Calculated properties

Compound, Symmetry, Case, Functional, Remark, Result
GaB4N5, R3m, -1% biaxial strain in the (10-10) plane, GGA-PBEsol, -, "hole eff. mass (directional harmonic avg.) 0.917 m₀; strain energy per atom 3.754 meV/atom; average in-plane normal stress (+ tensile, − compressive) -8.511 GPa"
H4SnN2F2, C2/m, +0.75% [001]/[010] shear strain, rev-vdW-DF2, -, electron effective mass m* 0.41 m₀
K2MnAs2O7, P-42_1m, -, PBE+U, -, maximum site-projected spin moment 4.600 Bohr magnetons
MnFeP2O6, -, sheet, optB86b-vdW, doubtful: the smearing may have much effect on the result, electron work function 6.31 eV